Simulation summary

CoAu2Zn5 (I4/mmm), (100) surface, 9.8 Å film | r2SCAN+rVV10 | workfunction: 4.65 eV
hexagonal LaAg<sub>3</sub>Zn<sub>2</sub> (P6<sub>3</sub>/mmc, hexagonal), (10-10) slab, 11.8 Å thin film | vdW-DF-C09 | electronic density of states near the Fermi level (within about 0.2 eV): 0.482 states/eV per atom
triclinic Y<sub>4</sub>Ru<sub>6</sub>SiGe<sub>9</sub> (P-1, triclinic), short dopant–dopant distance | DFT-r2SCAN | shortest Si···Si pair distance d<sub>min</sub>: 2.770 angstrom
YScAlInN4 (P2/m) | evGW0@r2SCAN | calculated largest gap near E<sub>F</sub>: 2.504 eV | calculated E<sub>LUMO</sub> − E<sub>HOMO</sub>: 2.504 eV